Computed values

ωB97M-V//r²SCAN+rVV10 gives the reaction CBr4(g) → CBr3* + Br* (dissociative adsorption; CBr3 goes to the As atom and Br to the Ga atom) at two bonded surface atoms (bare Ga and bare As) on clean GaAs(110) (1.35 nm² cell) (remark: not checked against measurements) an E(product) − E(separated reactants) of -2.44 eV.